With r²SCAN, we obtain for CTi₂Zn₂ [R3̄m, rhombohedral] a real part of the dielectric function at 633 nm of -8.8 and an Im(ε) at 633 nm of 26.
With r²SCAN, we obtain for TaAl2 [Pnma] a real part of the dielectric function at 633 nm of 5.2 and an Im(ε) at 633 nm of 25.
Calculations on OsSc₆Zn₅ [Cmmm, orthorhombic] with r²SCAN yield a real part of the dielectric function at 633 nm of 6.8 and an Im(ε) at 633 nm of 17.
With r²SCAN, we obtain for Hf₂RuV₃ [R3̄m, rhombohedral] a real part of the dielectric function at 633 nm of -11 and an Im(ε) at 633 nm of 40.
Calculations on RhSi₃Ti₃ [Cmcm, orthorhombic] with r²SCAN yield a real part of the dielectric function at 633 nm of 0.00 and an Im(ε) at 633 nm of 20.
With r²SCAN, we obtain for Co₂CrZn₂ [I4/mmm, tetragonal] a real part of the dielectric function at 633 nm of 13 and an Im(ε) at 633 nm of 32.
Calculations on AuGaTi₂ [P4/mmm, tetragonal] with r²SCAN yield a real part of the dielectric function at 633 nm of 2.9 and an Im(ε) at 633 nm of 17.
With r²SCAN, we obtain for Rb3Cu8Se6 [C2/m] a real part of the dielectric function at 633 nm of 7.6 and an Im(ε) at 633 nm of 2.8.
With r²SCAN+rVV10, we obtain for InOSr₃ [C2/m, monoclinic] a real part of the dielectric function at 633 nm of -2.2 and an Im(ε) at 633 nm of 5.7.
Calculations on Li2B24C [P-4n2] with r²SCAN yield a real part of the dielectric function at 633 nm of 3.5 and an Im(ε) at 633 nm of 2.6.
Calculations on Au₆Ge₄Sr [I4̄2m, tetragonal] with r²SCAN yield a real part of the dielectric function at 633 nm of -8.6 and an Im(ε) at 633 nm of 20.
Calculations on SrPtCuSb2 [P4/nmm] with r²SCAN yield a real part of the dielectric function at 633 nm of 0.07 and an Im(ε) at 633 nm of 7.6.